compound, space group, functional, atomisation energy per atom [eV per atom]
Li2Si5O11, "C2, no. 5", r²SCAN+rVV10, 6.18